{"formula": "(101) PbLi2GeS4 surface", "sg": "I-42m, No. 121", "xc": "r2SCAN+rVV10", "VBM depth below vacuum [eV]": 5.44}
{"formula": "nickel vanadium oxide NiV2O6", "sg": "C2/c, No. 15", "case": "(110) surface plane", "xc": "r2SCAN+U+rVV10", "VBM depth below vacuum [eV]": 8.60}